Calculated properties

When a two-dimensional crystal of BrClNi (R3m) (1 layer thick) is calculated with LDA+U, the largest spin moment on one atom is 1.661 μB.